{"formula": "bixbyite yttria", "case": "tungsten interstitial (Wᵢ)", "xc": "r²SCAN with HSE06 band edges", "remark": "a lower state may be missing; spin-orbit coupling matters here, and is left out; less sure for a partly filled d or f shell; an unsure finite-size correction; a charge may not be stable; the host's gap may be too narrow", "transition level above valence band (+5/+4) [eV]": 1.86, "transition level below conduction band (+5/+4) [eV]": 3.79, "transition level above valence band (+4/+3) [eV]": 1.92, "transition level below conduction band (+4/+3) [eV]": 3.74, "transition level above valence band (+3/+2) [eV]": 3.14, "transition level below conduction band (+3/+2) [eV]": 2.52}
{"formula": "2H-tungsten disulphide", "sg": "P6₃/mmc", "case": "sulfur-site bromine (BrS)", "xc": "HSE06", "remark": "this method missed its lab check", "transition level above valence band (+1/0) [eV]": 1.09, "transition level below conduction band (+1/0) [eV]": 0.50}
{"formula": "zircon (ZrSiO₄)", "case": "zirconium-site scandium (ScZr)", "xc": "DD-RSH-CAM", "remark": "less sure for a partly filled d or f shell; this method missed its lab check", "transition level above valence band (+1/-1) [eV]": 1.61, "transition level below conduction band (+1/-1) [eV]": 6.37}
{"formula": "monoclinic zirconium dioxide", "sg": "P2₁/c", "case": "ruthenium interstitial (Ruᵢ)", "xc": "r²SCAN with HSE06 band edges", "remark": "a lower state may be missing; less sure for a partly filled d or f shell; the host's gap may be too narrow", "transition level above valence band (+2/+1) [eV]": 2.72, "transition level below conduction band (+2/+1) [eV]": 2.49, "transition level above valence band (+1/0) [eV]": 3.61, "transition level below conduction band (+1/0) [eV]": 1.60, "transition level above valence band (0/-2) [eV]": 4.46, "transition level below conduction band (0/-2) [eV]": 0.74}